pristine TiN (100) facet, F atom (in C4F6; bonded to C; F-C 1.30 Å; one of 2 alike) of reacted octafluorocyclobutane (split into C4F6 (on Ti) and 2 × F (on Ti)), surface coverage 0.86 nm⁻² / r2SCAN ΔSCF on r2SCAN+rVV10 geometries (remark: not checked against measurements; other products may be lower) / initial-state part of the F 1s shift (relative to F bonded to C in gaseous C4F8, after adding the adsorbate-free surface's work function): -0.59 eV